## hydroxylated α-cristobalite SiO2(101) (single silanols, 4.9 OH/nm²), band of the Hf-O stretch of OH bonded to Hf (one mode per cell) at the reacting site after the step Hf-O-H* + Hf(NMe2)4 → Hf-O-Hf(NMe2)3* + HNMe2 (earlier: HfCl4 binds at O-H and loses Cl as HCl, then H2O replaces the grafted group's Cl with OH, releasing HCl (three times)), 1.6 nm² surface cell
r2SCAN+rVV10 results
remark: the product may have lower forms; less sure, as it couples to atoms that were held
share of the named motion in the band: 63 %

## amorphous Ga-Zn-O with Ga:Zn = 1:2, O atom (bonded to 1 Ga and 2 Zn at 1.82 to 1.98 Å), non-defective cell, melt-quench realization 6
HSE06 on r2SCAN geometries results
remark: such values missed their lab check; a learned potential made the glass; the sign means little, as η is near 1
quadrupole coupling C_Q of ¹⁷O: 5.16 MHz